InAl3P2As2 [Pmm2] | MACE-MPA-0 (machine-learned potential) | average volume per atom: 23.3 Å³/atom
IInMgTe2 [P2/m, monoclinic] | DFT-PBEsol | average volume per atom: 32.2 Å³/atom